Computed values

rev-vdW-DF2 predicts that Rh(cod)Cp adsorbed on Rh(111) precovered with 5.1 O per nm² (1.57 nm² cell, cod: 1,5-cyclooctadiene) has a shortest bond from adsorbate C to surface Rh of 2.23 Å, a longest Rh-C bond length within the adsorbate of 2.39 Å and a longest C-C bond length within the adsorbate of 1.54 Å.